Relaxed structures from a DFT study of an As vacancy near the interface of Al2O3 on cation-terminated In0.5Ga0.5As(001)

They can include metastable forms and reference structures, such as a clean host or a free molecule. Learned potentials proposed many of the starting structures, and made any amorphous part.

A periodic cell (Al58As47Ga28H2In28O98, charge +3), relaxed in r2SCAN:
261
Lattice="11.849 0 0 0 11.7451 0 0.4268 0.5867 31.418" pbc="T T T"
In 0.482 0.114 0.027
Ga 9.118 3.12 0.086
O 7.891 10.593 0.129
Ga 2.659 3.298 0.215
In 11.46 6.589 0.256
In 6.147 0.054 0.445
Ga 2.933 9.163 0.847
Ga 8.992 9.271 0.825
As 4.403 4.726 1.512
As 7.676 1.793 1.664
As 10.281 4.704 1.659
As 7.563 7.447 1.736
As 1.71 1.646 1.824
As 1.578 7.449 1.823
As 10.57 10.771 1.879
As 4.448 10.618 2.016
In 0.071 3.203 3.108
In 5.948 3.256 3.07
Ga 9.046 0.347 3.232
Ga 3.13 6.061 3.19
Ga 8.912 6.06 3.245
In 6.032 8.937 3.271
In 0.109 9.095 3.298
Ga 3.029 0.33 3.404
As 1.705 4.618 4.637
As 7.652 10.522 4.628
As 4.479 1.795 4.721
As 10.331 1.837 4.715
As 7.545 4.613 4.694
As 4.353 7.581 4.727
As 10.312 7.573 4.673
As 1.705 10.521 4.794
In 6.061 0.229 6.143
In 0.111 6.112 6.13
In 11.91 0.298 6.16
Ga 3.058 3.2 6.184
Ga 8.946 3.217 6.205
In 5.992 6.117 6.173
Ga 3.048 9.05 6.247
Ga 8.979 9.06 6.158
As 1.683 1.735 7.637
As 10.328 4.693 7.633
As 7.581 7.617 7.619
As 4.433 10.544 7.638
As 10.32 10.554 7.619
As 7.613 1.714 7.653
As 4.396 4.666 7.653
As 1.658 7.583 7.661
Ga 8.983 0.25 9.141
Ga 3.055 0.252 9.11
In 6.02 3.195 9.124
In 11.932 3.206 9.12
Ga 3.024 6.101 9.134
Ga 8.952 6.154 9.106
In 5.999 9.06 9.146
In 11.913 9.092 9.115
As 4.416 1.719 10.562
As 10.349 1.729 10.596
As 1.647 4.683 10.604
As 7.604 4.692 10.587
As 4.396 7.554 10.579
As 10.295 7.631 10.559
As 7.596 10.538 10.594
As 1.656 10.566 10.577
Ga 3.05 3.17 12.016
Ga 2.982 9.003 11.996
In 6.045 0.298 12.078
In 11.971 0.31 12.132
Ga 9 3.227 12.056
In 5.998 6.118 12.125
In 11.863 6.162 12.063
Ga 8.942 9.06 12.073
As 4.378 10.469 13.359
As 7.605 1.842 13.523
As 4.346 4.619 13.531
As 1.603 7.617 13.543
As 10.329 10.527 13.493
As 1.694 1.853 13.58
As 10.391 4.625 13.575
As 7.642 7.558 13.587
Ga 3.05 11.932 14.785
Ga 9.108 0.421 14.892
Ga 2.679 5.83 14.947
In 5.887 9.011 14.908
In 5.959 3.238 15.081
Ga 8.957 5.976 15.05
In 11.82 9.035 15.057
In 0.526 3.705 15.186
As 7.603 10.653 16.135
As 4.647 1.298 16.299
As 4.32 7.383 16.326
As 1.57 10.702 16.281
As 10.498 1.884 16.394
As 7.598 4.593 16.6
As 10.329 7.43 16.616
Ga 2.846 8.96 17.398
Ga 8.744 9.092 17.551
In 6.3 6.506 17.837
In 0.289 0.588 17.998
Ga 8.94 2.896 18.02
In 6.447 11.986 18.101
Ga 3.422 1.989 18.168
O 1.452 7.958 18.193
O 7.277 8.251 18.399
O 1.613 2.18 18.525
In 11.927 6.405 18.493
O 7.953 1.52 18.914
O 4.455 3.264 19.003
H 9.656 3.822 19.039
O 2.85 9.976 19.054
O 8.729 10.215 19.117
O 3.441 5.999 19.494
O 3.999 0.822 19.584
Al 1.36 9.031 19.593
O 5.756 10.467 19.636
O 0.704 4.739 19.669
Al 4.623 4.799 19.8
O 6.108 5.818 19.811
Al 7.194 9.376 19.8
O 11.499 9.354 19.853
O 11.674 11.794 19.934
Al 1.176 3.059 20.008
Al 10.2 10.691 20.144
Al 3.995 10.864 20.105
O 11.669 6.969 20.533
Al 4.424 2.276 20.694
Al 8.044 1.483 20.76
O 11.507 2.573 20.774
O 6.302 2.168 20.907
O 2.235 8.286 20.932
Al 3.124 6.803 20.962
O 9.615 0.532 21.111
O 2.609 3.008 21.06
O 7.164 8.265 21.204
Al 0.456 5.528 21.26
O 4.799 4.016 21.416
Al 6.212 6.723 21.378
Al 10.987 8.399 21.393
O 9.57 9.585 21.409
O 8.583 3.115 21.491
Al 11.464 0.909 21.642
O 3.189 10.603 21.746
Al 10.314 3.31 21.929
Al 6.745 3.692 21.929
O 7.393 11.9 21.911
O 2.12 5.671 21.952
O 4.558 6.936 21.979
O 4.349 1.124 22.166
O 10.962 4.931 22.242
O 1.298 0.948 22.367
O 6.947 5.452 22.373
Al 2.178 9.232 22.45
Al 3.065 4.117 22.45
O 9.89 7.44 22.502
Al 8.482 8.588 22.518
O 0.361 9.07 22.537
Al 6.035 1.048 22.631
Al 9.023 11.499 22.815
Al 2.883 12.056 22.841
O 10.902 11.451 23.008
O 11.049 2.3 23.194
O 6.544 2.678 23.36
Al 10.283 6.066 23.51
O 1.618 3.772 23.606
O 2.906 8.113 23.629
O 4.168 4.768 23.703
O 8.581 9.984 23.69
Al 1.097 2.071 23.785
Al 3.835 6.578 23.823
O 7.611 7.709 23.841
Al 11.85 10.258 23.826
O 8.866 1.187 23.939
O 1.856 10.375 24.035
Al 7.266 6.012 24.067
O 8.959 5.199 24.247
O 2.836 1.303 24.345
O 11.78 6.384 24.428
O 6.215 12.19 24.384
Al 7.36 1.778 24.618
Al 1.201 5.13 24.74
O 5.326 6.816 24.728
Al 10.345 1.682 24.884
Al 8.204 8.949 25.112
Al 2.446 9.01 25.09
O 12.123 1.453 25.213
Al 5.06 4.628 25.24
O 6.817 4.772 25.249
O 11.057 9.575 25.233
O 2.654 5.962 25.256
O 6.388 9.546 25.406
O 9.504 7.574 25.546
Al 8.561 4.144 25.701
Al 11.438 7.79 25.699
O 10.269 3.361 25.753
Al 3.718 1.458 25.882
Al 5.433 8.16 25.9
Al 6.104 11.22 25.866
O 4.655 3.013 25.967
O 7.859 2.522 26.083
O 1.282 8.338 26.2
O 3.767 8.766 26.208
O 9.777 0.502 26.26
O 1.061 4.312 26.312
O 4.595 11.801 26.543
O 8.624 9.701 26.71
Al 10.313 10.512 26.701
Al 0.761 1.057 26.831
O 4.562 5.351 26.9
Al 2.65 5.109 27.023
Al 9.409 6.649 27.046
O 11.174 6.575 27.039
O 2.417 1.491 27.119
Al 11.436 3.674 27.079
O 6.61 7.464 27.082
O 12.12 11.183 27.058
O 6.968 12.052 27.213
O 8.769 5.03 27.252
Al 8.488 1.264 27.359
Al 2.631 8.102 27.586
Al 4.888 3.66 27.737
O 11.576 2.079 27.865
O 1.95 6.46 27.98
Al 7.666 8.823 28.042
Al 5.631 6.322 28.118
O 3.131 3.811 28.215
O 10.851 9.448 28.212
Al 12.139 6.209 28.434
O 4.2 7.562 28.394
Al 5.434 12.109 28.355
O 4.939 2.093 28.48
O 8.869 2.649 28.547
O 6.308 4.603 28.47
O 8.897 7.45 28.467
O 6.099 9.703 28.458
Al 12.236 10.42 28.613
Al 3.105 1.954 28.75
Al 8.054 4.203 28.709
O 11.765 4.501 28.683
O 1.983 9.526 28.685
O 9.251 12.027 28.805
Al 10.547 1.43 29.205
O 3.731 11.903 29.152
Al 5.218 8.557 29.429
Al 10.025 8.464 29.457
O 8.468 9.48 29.542
O 6.202 7.098 29.749
O 11.462 7.176 29.676
O 11.759 11.782 29.711
Al 3.045 10.469 29.758
Al 8.087 11.14 29.775
O 6.536 12.023 29.834
O 1.754 2.144 29.93
Al 0.649 3.538 30.005
O 8.347 4.727 30.437
O 10.911 2.674 30.573
O 4.2 9.374 30.587
H 4.167 3.272 30.693
O 1.483 4.644 31.087
O 10.487 8.793 31.19
O 2.154 10.771 31.252
In 6.979 6.194 31.412

A periodic cell (Al58As47Ga28H2In28O98, charge +3), relaxed in r2SCAN:
261
Lattice="11.849 0 0 0 11.7451 0 0.4268 0.5867 31.418" pbc="T T T"
In 0.483 0.132 0.018
Ga 9.108 3.135 0.085
O 7.878 10.599 0.132
Ga 2.657 3.318 0.225
In 11.463 6.582 0.252
In 6.135 0.057 0.454
Ga 2.913 9.167 0.828
Ga 8.982 9.273 0.821
As 4.394 4.735 1.516
As 7.666 1.798 1.661
As 10.269 4.709 1.66
As 7.55 7.452 1.734
As 1.698 1.653 1.82
As 1.567 7.455 1.823
As 10.56 10.777 1.87
As 4.428 10.613 2.008
In 0.049 3.196 3.109
In 5.931 3.252 3.07
Ga 9.03 0.344 3.228
Ga 3.113 6.064 3.195
Ga 8.893 6.06 3.244
In 6.008 8.934 3.269
In 0.084 9.095 3.296
Ga 3.008 0.322 3.399
As 1.69 4.604 4.634
As 7.641 10.507 4.625
As 4.466 1.778 4.718
As 10.318 1.82 4.72
As 7.534 4.603 4.693
As 4.345 7.572 4.736
As 10.299 7.561 4.677
As 1.69 10.506 4.795
In 6.037 0.206 6.141
In 0.086 6.089 6.127
In 11.891 0.275 6.167
Ga 3.037 3.179 6.178
Ga 8.924 3.2 6.206
In 5.978 6.101 6.18
Ga 8.954 9.044 6.162
Ga 3.027 9.037 6.254
As 1.673 1.704 7.644
As 4.381 4.638 7.649
As 10.31 4.663 7.64
As 7.574 7.586 7.637
As 10.307 10.521 7.627
As 7.591 1.687 7.653
As 1.646 7.546 7.659
As 4.42 10.518 7.651
Ga 3.035 0.221 9.129
Ga 8.955 0.219 9.136
In 5.981 3.157 9.125
In 11.906 3.168 9.116
Ga 3.012 6.071 9.137
Ga 8.937 6.117 9.125
In 11.878 9.029 9.114
In 5.965 9.015 9.158
As 4.383 1.698 10.597
As 10.325 1.696 10.596
As 1.644 4.628 10.603
As 7.546 4.663 10.593
As 4.368 7.507 10.608
As 10.315 7.543 10.598
As 1.653 10.477 10.569
As 7.574 10.499 10.583
Ga 8.938 3.194 12.029
Ga 8.916 8.999 12.043
In 6.022 0.256 12.076
Ga 3.029 3.174 12.065
In 11.938 6.11 12.117
Ga 2.944 8.926 12.056
In 11.938 11.95 12.074
In 5.935 6.06 12.179
As 4.35 10.436 13.358
As 7.602 1.783 13.522
As 10.294 10.467 13.458
As 1.701 1.719 13.567
As 4.298 4.566 13.645
As 10.295 4.654 13.557
As 7.612 7.524 13.556
As 1.587 7.568 13.665
In 11.613 2.856 14.884
In 5.961 9.072 14.872
Ga 3.026 11.806 14.876
Ga 9.011 12.007 14.884
In 5.977 3.174 15.093
Ga 9.012 6.133 15.142
In 11.639 8.907 15.085
In 2.814 5.908 15.483
As 7.578 10.608 16.201
As 4.668 1.223 16.293
As 1.526 10.499 16.271
As 4.572 7.608 16.499
As 10.362 1.444 16.629
As 7.66 4.541 16.558
As 10.409 7.353 16.775
Ga 2.913 8.976 17.584
Ga 8.853 9.066 17.551
In 6.52 6.496 17.837
Ga 8.915 2.871 18.033
In 0.534 12.05 18.131
Ga 3.501 1.937 18.173
Ga 1.98 5.741 18.167
O 1.606 7.642 18.205
In 6.445 11.958 18.151
O 7.431 8.222 18.479
O 1.684 2.057 18.556
O 7.911 1.53 18.943
O 4.449 3.305 18.974
H 9.716 3.748 19.019
O 3.085 10.089 18.968
O 8.754 10.282 19.1
O 3.444 5.976 19.443
O 0.973 4.736 19.536
O 4.149 0.85 19.608
Al 0.883 8.291 19.654
O 5.871 10.493 19.695
Al 4.71 4.793 19.794
O 6.12 5.865 19.805
O 11.31 9.286 19.763
Al 7.287 9.397 19.817
Al 1.258 3.009 19.993
O 11.714 11.737 20.038
Al 10.181 10.724 20.146
Al 4.094 10.87 20.117
O 11.829 7.087 20.617
Al 4.462 2.291 20.726
O 11.567 2.607 20.739
Al 8.056 1.506 20.775
O 2.269 8.315 20.804
O 6.327 2.217 20.936
Al 3.161 6.846 20.97
O 9.636 0.589 21.111
O 2.666 2.982 21.074
Al 0.507 5.532 21.094
O 7.189 8.296 21.233
O 4.822 4.059 21.408
Al 6.259 6.756 21.373
Al 10.906 8.446 21.429
O 8.611 3.151 21.484
O 9.53 9.682 21.47
Al 11.488 0.929 21.661
O 3.257 10.623 21.747
Al 10.353 3.331 21.878
Al 6.803 3.715 21.946
O 2.161 5.663 21.867
O 4.596 6.956 21.931
O 7.412 11.938 21.933
O 11.001 4.971 22.102
O 4.376 1.154 22.202
Al 2.174 9.274 22.33
O 1.325 0.967 22.375
Al 3.088 4.136 22.441
O 6.99 5.481 22.362
O 9.845 7.459 22.479
O 0.352 9.151 22.467
Al 8.449 8.639 22.56
Al 6.058 1.079 22.661
Al 9.037 11.518 22.822
Al 2.907 12.056 22.855
O 10.906 11.505 23.043
O 11.077 2.343 23.165
O 6.573 2.719 23.382
Al 10.33 6.056 23.415
O 2.874 8.119 23.534
O 1.639 3.805 23.59
O 4.181 4.804 23.691
O 8.57 10.023 23.734
Al 1.136 2.098 23.782
Al 3.82 6.605 23.834
Al 11.874 10.3 23.809
O 8.885 1.228 23.935
O 7.602 7.739 23.869
Al 7.346 6.028 24.046
O 1.874 10.407 23.986
O 9.016 5.21 24.203
O 6.239 0.481 24.404
O 2.854 1.329 24.352
O 11.78 6.399 24.386
Al 7.387 1.809 24.634
Al 1.204 5.156 24.723
O 5.301 6.849 24.733
Al 10.37 1.707 24.865
Al 2.444 9.02 25.013
Al 8.2 8.977 25.146
O 12.143 1.491 25.202
Al 5.097 4.683 25.225
O 6.86 4.824 25.237
O 2.649 6.004 25.233
O 11.068 9.6 25.205
O 6.393 9.579 25.424
O 9.501 7.612 25.56
O 10.298 3.389 25.736
Al 8.603 4.173 25.69
Al 11.434 7.813 25.671
Al 3.739 1.497 25.885
Al 5.434 8.189 25.901
Al 6.118 11.252 25.881
O 4.682 3.056 25.952
O 7.883 2.564 26.092
O 1.287 8.36 26.142
O 3.76 8.806 26.143
O 9.792 0.533 26.253
O 1.078 4.344 26.298
O 4.611 11.841 26.555
O 8.637 9.741 26.725
Al 10.329 10.54 26.687
Al 0.776 1.089 26.823
O 4.575 5.387 26.883
Al 2.664 5.145 27.009
O 11.193 6.603 27.02
O 12.13 11.213 27.037
O 2.431 1.529 27.117
Al 11.456 3.704 27.072
Al 9.426 6.681 27.052
O 6.636 7.495 27.07
O 8.799 5.056 27.242
O 6.982 12.092 27.22
Al 8.508 1.292 27.361
Al 2.637 8.149 27.534
Al 4.901 3.695 27.721
O 11.589 2.11 27.854
O 1.967 6.506 27.953
Al 5.65 6.354 28.097
Al 7.686 8.852 28.052
O 3.145 3.852 28.202
O 10.87 9.473 28.201
O 4.222 7.618 28.328
O 6.328 4.634 28.442
Al 12.159 6.245 28.418
Al 5.444 12.157 28.36
O 4.946 2.135 28.476
O 8.898 2.681 28.543
O 8.912 7.473 28.477
O 6.126 9.729 28.468
O 2 9.566 28.644
Al 0.401 10.454 28.595
Al 8.071 4.23 28.697
O 11.788 4.535 28.672
Al 3.112 1.995 28.75
O 9.259 12.059 28.81
Al 10.555 1.467 29.197
O 3.742 11.942 29.158
Al 5.22 8.582 29.413
Al 10.046 8.492 29.457
O 8.495 9.511 29.543
O 6.182 7.111 29.74
O 11.488 7.208 29.665
Al 3.051 10.499 29.739
O 11.772 11.815 29.692
Al 8.092 11.168 29.776
O 6.543 12.059 29.835
O 1.757 2.181 29.924
Al 0.653 3.572 30.007
O 8.343 4.746 30.43
O 10.915 2.705 30.568
O 4.191 9.387 30.567
H 4.156 3.285 30.695
O 1.484 4.677 31.091
O 10.487 8.793 31.197
O 2.143 10.78 31.228
In 6.967 6.208 31.406

A periodic cell (Al58As47Ga28H2In28O98, charge +3), relaxed in r2SCAN:
261
Lattice="11.849 0 0 0 11.7451 0 0.4268 0.5867 31.418" pbc="T T T"
In 0.426 0.118 0.01
In 6.52 5.538 0.032
Ga 9.089 3.095 0.114
O 7.599 10.395 0.055
Ga 2.595 3.314 0.239
In 11.577 6.418 0.263
In 6.097 0.072 0.404
Ga 8.888 9.167 0.585
Ga 2.914 9.192 0.823
As 4.354 4.701 1.535
As 7.635 1.764 1.663
As 10.252 4.663 1.684
As 7.533 7.397 1.707
As 10.428 10.716 1.739
As 1.654 1.633 1.812
As 1.594 7.455 1.819
As 4.417 10.638 2.009
In 5.904 3.221 3.079
In 11.872 3.161 3.136
Ga 9.008 0.296 3.198
Ga 8.88 6.043 3.238
Ga 3.11 6.07 3.213
In 6.004 8.922 3.217
In 11.86 9.099 3.198
Ga 2.974 0.311 3.397
As 1.668 4.602 4.63
As 7.613 10.489 4.613
As 4.425 1.767 4.723
As 10.281 1.777 4.714
As 7.512 4.589 4.685
As 4.348 7.583 4.731
As 10.28 7.564 4.65
As 1.626 10.487 4.748
In 6.015 0.195 6.131
In 11.914 6.093 6.114
In 11.871 0.256 6.166
Ga 3.013 3.183 6.183
Ga 8.9 3.182 6.197
In 5.971 6.1 6.175
Ga 2.991 9.044 6.221
Ga 8.937 9.036 6.151
As 1.643 1.706 7.64
As 7.558 1.685 7.647
As 4.359 4.649 7.643
As 10.284 4.665 7.624
As 1.62 7.558 7.642
As 7.561 7.588 7.636
As 4.378 10.529 7.638
As 10.28 10.517 7.627
Ga 3.013 0.24 9.134
Ga 8.932 0.223 9.13
In 5.961 3.167 9.119
In 11.879 3.174 9.11
Ga 2.993 6.091 9.121
Ga 8.928 6.122 9.127
In 5.946 9.033 9.137
In 11.862 9.035 9.112
As 4.355 1.734 10.607
As 10.297 1.706 10.593
As 1.616 4.655 10.584
As 7.527 4.672 10.588
As 4.35 7.527 10.592
As 10.306 7.554 10.607
As 1.628 10.494 10.571
As 7.548 10.513 10.578
Ga 8.915 3.204 12.029
Ga 2.941 8.953 12.042
Ga 8.904 9.02 12.038
In 6.007 0.283 12.067
Ga 2.996 3.228 12.065
In 11.932 6.119 12.129
In 11.914 11.967 12.077
In 5.929 6.092 12.159
As 4.336 10.466 13.351
As 7.57 1.811 13.532
As 10.278 10.477 13.47
As 1.676 1.758 13.55
As 10.272 4.67 13.554
As 7.596 7.551 13.551
As 4.273 4.64 13.656
As 1.602 7.586 13.674
Ga 8.982 0.277 14.886
In 11.599 2.885 14.889
In 5.952 9.107 14.865
Ga 3.011 11.856 14.852
In 5.942 3.216 15.103
Ga 8.989 6.147 15.134
In 11.641 8.925 15.109
Ga 2.97 6.119 15.208
As 1.512 10.561 16.247
As 7.558 10.627 16.228
As 4.653 1.247 16.283
As 4.511 7.605 16.431
As 10.34 1.469 16.627
As 7.641 4.56 16.562
As 10.39 7.352 16.772
Ga 2.875 9.02 17.547
Ga 8.826 9.059 17.556
In 6.462 6.503 17.82
In 1.926 5.647 17.861
Ga 8.899 2.884 18.044
O 1.558 7.764 18.139
In 0.504 12.074 18.126
Ga 3.497 1.942 18.176
In 6.408 11.98 18.18
O 7.369 8.234 18.461
O 1.687 2.044 18.585
O 7.911 1.528 18.95
O 3.156 10.113 18.922
O 4.45 3.309 18.975
H 9.693 3.769 19.027
O 8.753 10.246 19.12
O 3.476 5.991 19.427
O 4.189 0.856 19.595
O 0.934 4.674 19.579
Al 0.868 8.284 19.639
O 5.884 10.502 19.727
Al 4.713 4.802 19.792
O 6.139 5.86 19.802
O 11.287 9.268 19.784
Al 7.277 9.387 19.827
Al 1.255 2.983 20.033
O 11.715 11.712 20.036
Al 4.109 10.876 20.118
Al 10.177 10.706 20.158
O 11.838 7.08 20.622
Al 4.469 2.294 20.729
Al 8.067 1.494 20.782
O 11.555 2.564 20.754
O 2.272 8.322 20.776
O 6.334 2.203 20.944
Al 3.174 6.851 20.933
O 9.639 0.571 21.113
O 2.684 2.975 21.093
Al 0.527 5.524 21.089
O 7.206 8.287 21.246
O 4.846 4.059 21.404
Al 6.269 6.75 21.369
Al 10.912 8.438 21.442
O 8.619 3.142 21.488
O 9.535 9.69 21.514
Al 11.485 0.909 21.659
O 3.251 10.632 21.73
Al 10.361 3.323 21.887
Al 6.808 3.712 21.941
O 2.184 5.675 21.861
O 4.605 6.976 21.926
O 7.421 11.928 21.943
O 11.023 4.96 22.105
O 4.379 1.143 22.198
Al 2.179 9.276 22.303
O 1.319 0.967 22.374
Al 3.104 4.15 22.444
O 7.014 5.48 22.359
O 9.848 7.45 22.494
O 0.364 9.151 22.471
Al 6.063 1.081 22.649
Al 8.453 8.635 22.591
Al 9.041 11.492 22.83
Al 2.902 12.059 22.858
O 10.91 11.504 23.054
O 11.078 2.347 23.184
O 6.585 2.719 23.38
Al 10.37 6.047 23.411
O 2.883 8.142 23.522
O 1.648 3.816 23.588
O 4.206 4.841 23.674
Al 1.126 2.109 23.776
Al 3.836 6.636 23.801
O 8.567 10.011 23.775
Al 11.891 10.305 23.809
O 8.892 1.208 23.944
O 7.605 7.729 23.906
Al 7.432 6.004 24.028
O 1.891 10.438 23.971
O 9.064 5.184 24.202
O 2.852 1.366 24.34
O 6.234 0.483 24.391
O 11.811 6.412 24.378
Al 7.395 1.802 24.625
Al 1.221 5.161 24.721
O 5.269 6.857 24.792
Al 10.375 1.69 24.872
Al 2.466 9.053 24.995
O 12.15 1.489 25.207
Al 5.11 4.798 25.227
O 6.888 4.852 25.24
O 2.672 6.002 25.229
Al 8.212 8.965 25.195
O 11.091 9.596 25.203
O 6.405 9.594 25.5
O 9.532 7.592 25.583
O 10.303 3.368 25.741
Al 8.616 4.149 25.697
Al 11.474 7.821 25.675
Al 3.716 1.587 25.872
Al 6.077 11.28 25.866
O 4.652 3.156 25.952
Al 5.447 8.193 25.96
O 7.875 2.547 26.095
O 1.326 8.381 26.131
O 3.784 8.879 26.121
O 9.795 0.508 26.269
O 1.08 4.368 26.304
O 4.591 11.927 26.546
Al 10.373 10.521 26.699
Al 0.77 1.106 26.835
O 8.7 9.702 26.779
O 4.604 5.471 26.925
Al 2.689 5.191 26.982
O 11.267 6.589 27.008
O 12.155 11.22 27.033
O 2.413 1.604 27.112
Al 11.462 3.694 27.073
Al 9.505 6.631 27.056
O 6.715 7.537 27.127
O 8.841 5.024 27.249
O 6.941 12.084 27.217
Al 8.489 1.246 27.37
Al 2.69 8.221 27.527
Al 4.894 3.782 27.717
O 11.561 2.099 27.869
O 2.058 6.56 27.95
Al 5.71 6.391 28.129
Al 7.888 8.756 28.135
O 3.133 3.925 28.201
O 10.984 9.399 28.171
Al 5.409 0.567 28.335
O 4.346 7.791 28.28
O 6.365 4.658 28.434
Al 0.404 6.226 28.392
O 4.913 2.241 28.481
O 8.907 2.645 28.541
O 9.045 7.385 28.525
O 2.056 9.612 28.634
Al 0.441 10.46 28.588
Al 3.08 2.082 28.747
Al 8.093 4.205 28.704
O 11.797 4.537 28.663
O 6.489 9.742 28.794
O 9.149 11.999 28.829
O 3.732 12.009 29.13
Al 10.465 1.428 29.187
Al 10.237 8.413 29.484
Al 5.332 8.621 29.491
O 8.766 9.458 29.619
O 11.646 7.176 29.671
Al 3.088 10.553 29.735
Al 7.865 10.987 29.654
O 11.738 11.801 29.673
O 6.17 7.075 29.797
O 6.48 12.17 29.788
O 1.732 2.209 29.929
Al 0.593 3.564 30.015
O 8.335 4.7 30.445
O 10.876 2.68 30.568
O 4.239 9.453 30.564
H 4.092 3.331 30.679
O 1.418 4.698 31.099
O 2.156 10.809 31.211
O 10.604 8.663 31.254
